{"formula": "trigonal HgCdSSe", "sg": "P3m1", "case": "ε_[0001] = -1.6%, uniaxial", "xc": "GGA-PBEsol", "elastic strain energy [meV atom⁻¹]": 1.402, "σ_uniaxial (tensile > 0) [GPa]": -0.982}
{"formula": "monoclinic Al₂GaInO₆", "sg": "Cm", "case": "under biaxial strain of -3% in the (010) plane", "xc": "r²SCAN", "elastic strain energy [meV atom⁻¹]": 21.58, "mean in-plane stress σ∥ (positive = tensile) [GPa]": -10.78}
{"formula": "Mg2Co3Ni3C2", "sg": "P-4m2", "case": "-3% biaxial strain in the (001) plane", "xc": "MACE-MPA-0 (machine-learned potential)", "elastic strain energy [meV atom⁻¹]": 21.12, "mean in-plane stress σ∥ (positive = tensile) [GPa]": -10.88}
{"formula": "RbAuC2N2", "sg": "R-3", "case": "-0.8% biaxial strain in the (0001) plane", "xc": "PET-OMat-S (machine-learned potential)", "elastic strain energy [meV atom⁻¹]": 0.081, "mean in-plane stress σ∥ (positive = tensile) [GPa]": -0.059}
{"formula": "rhombohedral SrBa₃Si₈", "sg": "R32", "case": "under biaxial strain of +0.8% in the (11-20) plane", "xc": "PET-OMat-S (machine-learned potential)", "elastic strain energy [meV atom⁻¹]": 0.936, "mean in-plane stress σ∥ (positive = tensile) [GPa]": 0.751}
{"formula": "8H-ZnS", "sg": "P63mc", "case": "-3% biaxial strain in the (0001) plane, other dimensions held", "xc": "Stillinger-Weber (force field)", "elastic strain energy [meV atom⁻¹]": 28.55, "mean in-plane stress σ∥ (positive = tensile) [GPa]": -9.788}
{"formula": "Ga3AlAs4", "sg": "P3m1", "case": "+3.6% uniaxial strain along [0001], other dimensions held", "xc": "GGA-PBEsol", "elastic strain energy [meV atom⁻¹]": 13.13, "σ_uniaxial (tensile > 0) [GPa]": 4.952}
{"formula": "monoclinic AlGaInP₃", "sg": "Cm", "case": "ε_[010] = +1%, uniaxial", "xc": "GFN1-xTB (tight binding)", "elastic strain energy [meV atom⁻¹]": 0.623, "σ_uniaxial (tensile > 0) [GPa]": 0.896}